Simulation summary

## CaSi2 in R-3m, off-center N_Si, Si site, Wyckoff 6c, nearest neighbor Si, d_NN = 2.38 Å
r²SCAN results
defect relaxation volume (192-site supercell): -15.4 Å^3
separation between the defect atom and its nearest Si neighbour: 1.82 Å
displacement of the N defect atom from its site center: 0.84 Å
Bader charge on the N point-defect atom: -2.24 e

## glassy InGaZnO4, Zn atom (bonded to 5 O; 3.62 Å from the defect) at an O vacancy (charge 0; the missing O was bonded to 3 In and 1 Ga; nearest metals Ga at 1.4 Å, In at 1.9 Å, In at 2.2 Å, In at 2.6 Å and Ga at 3.4 Å)
HSE06 on r²SCAN geometries results
remark: such values missed their lab check; a learned potential made the glass
⁶⁷Zn quadrupole coupling C_Q (eQV_zz/h): 25.6 MHz

## amorphous 3:1:2 indium-gallium-zinc oxide, Zn atom (bonded to 4 O; 3.66 Å from the defect) at interstitial H (charge -1; as a hydroxyl; nearest metals Ga at 2.4 Å, In at 2.6 Å, In at 2.7 Å, Zn at 3.3 Å and In at 3.6 Å)
HSE06 on r²SCAN geometries results
remark: such values missed their lab check; a learned potential made the glass; it may ionize in a larger cell; metals trap two of the electrons, and in HSE06 such forms are almost never as stable as charge +1
⁶⁷Zn quadrupole coupling C_Q (eQV_zz/h): 24.7 MHz

## anatase TiO2 with 1 Zr for Ti in 8 formula units, (001) film at +2% biaxial strain, space group P2, the ideal anatase cell's axes a ≤ b
r²SCAN+rVV10 results
remark: not checked against measurements; includes local shifts around the defects
average Ti polar off-centering along a: 0.008 Å
avg. Ti polar shift ∥ b: 0.008 Å
mean polar displacement Δ_Ti along c: 0.000 Å

## decomposition CH3* → CH2* + H* over Si-terminated IrSi(011), indexed with b < a < c
harmonic transition-state theory on RPBE//rev-vdW-DF2 results
log10(k_f/s⁻¹) at 200 °C: -0.3
log10(k_f/s⁻¹) at 300 °C: 1.9
log10(k_f/s⁻¹) at 400 °C: 3.5
lg(k_rev/s⁻¹) at 300 °C, site-normalised, unit coverages: 9.6

## reaction Ru(C2H5)Cp(CO)2* → RuCp(CO)2* + C2H5* on Ru(0001) precovered with 5.0 O per nm², simulation cell of 1.59 nm² in the surface plane
harmonic transition-state theory on rev-vdW-DF2 results
remark: this method missed its lab check on clean surfaces' barriers; may be too fast, as any rise to the separated fragments isn't counted
log10(k_f/s⁻¹) at 200 °C: 6.4
log10(k_f/s⁻¹) at 300 °C: 7.5
log10(k_f/s⁻¹) at 400 °C: 8.3
log₁₀ of the reaction probability per gas-surface collision at 300 °C, without blocking by the layer: 0.0

## wurtzite AlN in P63mc, interstitial C, charge 0, Cs symmetry, local vibrational mode: the only one, mainly a stretch of N-C
r²SCAN results
remark: the ground state's spin is unsure
¹²C→¹³C isotope shift of the harmonic frequency for the defect's C atom: -29.1 1/cm
harmonic ¹⁴N → ¹⁵N isotope shift for an N atom 1.31 Å from the defect C atom: -25.9 1/cm

## polar orthorhombic HfO2 whose cation sites are 3.12% La and 3.12% Gd, with 1.56% of the O sites vacant to compensate, no applied stress, one SQS realization with cell contents Hf30LaGdO63
HSE results
remark: not checked against measurements
Hill average of the bulk modulus, K_H: 205 GPa
modulus of rigidity (Hill average): 108 GPa

## Zr in P63/mmc, V on Zr's site at the I2 stacking fault on (0001)
RPBE on r²SCAN geometries results
remark: not checked against measurements
E_seg at the site nearest the fault plane, negative for binding: -0.047 eV
E_seg at the most stable site near the fault, negative for binding: -0.085 eV

## monoclinic ZrO2 in P21/c, point defect La(Zr), charge 0, spin 1/2, about C1 symmetry, nucleus: Zr with 7 O at 2.06 to 2.26 Å, 6.83 Å from the atom with the most spin
HSE results
remark: a lower, rearranged state exists
quadrupolar coupling constant of ⁹¹Zr: -22.2 MHz
asymmetry parameter η: 0.15
spin density integrated over the atom's Voronoi cell: 0.000 electrons

## MgF2(110), reaction Mg* + 2 F* + HI(g) → Mg vacancy + MgFI(g) + HF(g) at a top Mg atom (originally bonded to 5 F), 1.58 nm² cell
ωB97M-V//r²SCAN+rVV10 results
remark: r2SCAN+rVV10 missed its lab check on which materials etch
overall reaction energy, normalised to the number of atoms removed: 5.67 eV

## an isolated pair of neutral Hf and Bi atoms, lowest electronic state found, head-on collision, by centre-of-mass energy
scalar-relativistic Hartree-Fock results
remark: not checked against measurements; lacks spin-orbit coupling, which matters here
closest-approach distance at 3 eV: 2.179 Å
closest-approach distance at 10 eV: 1.916 Å
closest-approach distance at 30 eV: 1.631 Å
closest-approach distance at 100 eV: 1.308 Å

## gas-phase ion-pair formation e⁻ + IrMeCl3 → IrMeCl2⁺ + Cl⁻ + e⁻
PBE0-D3(BJ)//ωB97X-D3(BJ) results
remark: not checked against measurements; a ground state's spin is unsure
0 K thermochemical limit for the reaction: 8.11 eV

## stack of pseudomorphic Si0.5Ge0.5 on Si(001), int. 1
TASK results
remark: the same calculation in HSE06 missed its lab check
valence band offset (VBM of Si0.5Ge0.5 less that of Si): 0.49 eV

## glassy Ga2O3, O atom (neighbours Ga at 1.86 Å (which has 5 O), Ga at 1.89 Å (3 O), Ga at 1.93 Å (5 O); 3.71 Å from the defect) at an O vacancy holding two H (charge +1; as one H on metal and a hydroxyl; the missing O was bonded to 3 Ga; nearest metals Ga at 2.0 Å, Ga at 2.2 Å, Ga at 2.6 Å, Ga at 2.7 Å and Ga at 2.9 Å)
r²SCAN results
remark: a learned potential made the glass; this form is never the stable one in HSE06
s-like net spin within the atom's PAW radius: 0.008 electrons
p-electron spin moment of the atom within its PAW sphere: 0.049 electrons

## beta-Si3N4, point defect Ta(i), lowest-energy structure taken separately for each charge
DD-r²SCAN results
remark: the supercell may bias an open shell's anisotropy; not checked against measurements
min eig(P_ij), elastic dipole tensor, q = +2, E_F − E_VBM = 0 (positive for expansion): 3.8 eV
intermediate principal value of the elastic dipole tensor (positive = expansive) for charge state +2, Fermi level at the VBM: 7.9 eV
highest principal component of the elastic dipole tensor, P_max (charge state +2, Fermi level at the valence band maximum, positive for expansion of the host): 7.9 eV